Calculated properties

| crystal | symmetry | system | theory | remark | result |
|---|---|---|---|---|---|
| rhombohedral Au$_{4}$SrAs$_{2}$ | R$\bar{3}$m | - | r2SCAN | - | ΔE$_{f}$ -0.35 eV/atom |
| rhombohedral Ge$_{2}$Sc$_{2}$S$_{2}$Te$_{3}$ | R3m | - | HSE06 | - | theoretical smallest direct gap 1.600 eV |
| tetragonal HfNb$_{2}$Ru$_{3}$ | P4/mmm | - | HSEsol | - | cell volume per atom 15.6 Å^3/atom |
| orthorhombic TiTa$_{2}$Mo$_{3}$ | Cmm2 | - | PBEsol | - | theoretical band gap E$_{g}$ 0.00 eV |
| B2 CoAl | Pm$\bar{3}$m | sheared by +3% between the [001] and [110] axes | AM05 | - | density of electronic states g(E) within roughly 0.2 eV on either side of the Fermi level 0.489 states/eV per atom; average Fermi velocity 3.102 10⁵ m/s; strain energy E$_{s}$ 4.951 meV atom⁻¹; stress in shear 4.694 GPa |
| Sr2LaFeO6 | Fm-3m | on the lattice of Ba2LaFeO6 | r2SCAN | - | maximum spin magnetic moment on a single atom 2.612 μB |
| tetragonal NiLiZn$_{5}$ | P4/mmm | - | mBEEF | - | density of electronic states g(E) within roughly 0.2 eV on either side of the Fermi level 0.351 states/eV per atom |
| monoclinic SrCaAl$_{2}$Si$_{2}$O$_{8}$F$_{2}$ | C2 | - | mBEEF | - | ΔE$_{f}$ -3.43 eV/atom |
| monoclinic KAgZnS$_{2}$ | P2/c | at the lattice parameters of KAgCdS$_{2}$ | r2SCAN | - | theoretical smallest direct gap 2.856 eV |
| Al4PAs2Sb | P-42m | - | LDA | - | orientationally averaged effective hole mass (harmonic average) 0.246 m_0; Voigt–Reuss–Hill shear modulus 39.08 GPa; Hill-averaged Young's modulus 99.51 GPa; C11 108.6 GPa; C12 55.16 GPa |
| rhombohedral Rb$_{2}$AuH | R$\bar{3}$m | - | r2SCAN | doubtful | electron band mass 0.38 m_0 |
| tetragonal In$_{4}$AlSb$_{5}$ | I$\bar{4}$m2 | - | MACE-MPA-0+D3(BJ) (machine-learned potential) | without LO-TO splitting | top zone-centre optical mode 287 cm^-1 |
| monoclinic YAgPb$_{2}$S$_{4}$ | P2/m | at the lattice parameters of YAgSn$_{2}$S$_{4}$ | r2SCAN | without LO-TO splitting | top zone-centre optical mode 295 cm^-1 |
| trigonal RbNaPtF$_{6}$ | P312 | - | PBEsol | - | lowest q = 0 optical phonon frequency ν$_{opt}$ (minus sign if imaginary) 47.45 cm^-1; average high-frequency dielectric constant 2.078; n$_{avg}$ (long-wavelength limit, mean over directions) 1.441; n$_{e}$ − n$_{o}$ -0.022 |
| cubic HfNiBi | F$\bar{4}$3m | (110)-plane biaxial strain: -3% | HSE06 | - | density of electronic states g(E) within roughly 0.2 eV on either side of the Fermi level 0.416 states/eV per atom; average Fermi velocity 6.446 10⁵ m/s; strain energy E$_{s}$ 21.05 meV atom⁻¹; average in-plane normal stress (+ tensile, − compressive) -6.198 GPa |
| cubic ZnAl$_{2}$Te$_{4}$ | Fd$\bar{3}$m | - | PBEsol | - | cell volume per atom 27.0 Å^3/atom |
| tetragonal TaFe$_{2}$Ni | P4/mmm | P = 2.5 GPa | PBEsol | - | density of electronic states g(E) within roughly 0.2 eV on either side of the Fermi level 0.830 states/eV per atom; average Fermi velocity 3.024 10⁵ m/s; degree of spin polarisation around E$_{F}$ -37.60 %; maximum spin magnetic moment on a single atom 1.455 μB |
| Ga4P2AsSb | I-42m | - | r2SCAN+rVV10 | - | cell volume per atom 22.6 Å^3/atom |
| orthorhombic InCu$_{2}$Bi | Pmmn | - | r2SCAN | without LO-TO splitting | top zone-centre optical mode 213 cm^-1 |
| rhombohedral BaLaTe$_{2}$ | R$\bar{3}$m | - | HSE06 | - | elastic-constant Debye temperature T$_{D}$ 198.1 K |
| tetragonal Cd$_{5}$OTe$_{4}$ | I$\bar{4}$m2 | - | PET-OMAD-S (machine-learned potential) | without LO-TO splitting | top zone-centre optical mode 283 cm^-1 |
| L12 Pt$_{3}$Cu | - | - | HSE06 | doubtful | average Fermi velocity 5.177 10⁵ m/s |
| tetragonal CdZn$_{3}$O$_{4}$ | P$\bar{4}$m2 | under uniaxial strain of +0.5% in the [001] direction | PBEsol | - | lowest q = 0 optical phonon frequency ν$_{opt}$ (minus sign if imaginary) 62.92 cm^-1 |
| CuAsSe | P-3m1 | - | r2SCAN | - | density of electronic states g(E) within roughly 0.2 eV on either side of the Fermi level 0.283 states/eV per atom |
| B2 NiAl | Pm-3m | -1% uniaxial strain along [110] | HSE06 | without LO-TO splitting | top zone-centre optical mode 299 cm^-1 |
| trigonal Ga$_{2}$NAs | P3m1 | (0001)-plane biaxial strain: +1% | HSE06 | - | density of electronic states g(E) within roughly 0.2 eV on either side of the Fermi level 0.091 states/eV per atom; strain energy E$_{s}$ 2.134 meV atom⁻¹; average in-plane normal stress (+ tensile, − compressive) 2.033 GPa |
| orthorhombic BFCl$_{2}$ | Cmcm | P = 3 GPa | PET-OMat-S+D3(BJ) (machine-learned potential) | - | lowest q = 0 optical phonon frequency ν$_{opt}$ (minus sign if imaginary) 46.65 cm^-1 |
| trigonal Mg$_{2}$HgZnTe$_{4}$ | P3m1 | - | PBEsol | without LO-TO splitting | top zone-centre optical mode 276 cm^-1 |
| monoclinic RbNaMgO$_{2}$ | C2/c | (001)-plane biaxial strain: +1.5% | TM | - | strain energy E$_{s}$ 1.940 meV atom⁻¹; average in-plane normal stress (+ tensile, − compressive) 1.312 GPa |
| tetragonal Pb$_{5}$C$_{4}$Ge | I$\bar{4}$m2 | (001)-plane biaxial strain: -0.5% | rev-vdW-DF2 | - | theoretical band gap E$_{g}$ 0.00 eV |
| monoclinic GaB$_{3}$PAs$_{3}$ | Cm | - | GFN1-xTB (tight binding) | - | elastic-constant Debye temperature T$_{D}$ 539.3 K |
| Nb4Ti3Mo2 | P-3m1 | - | TM | - | density of electronic states g(E) within roughly 0.2 eV on either side of the Fermi level 1.417 states/eV per atom |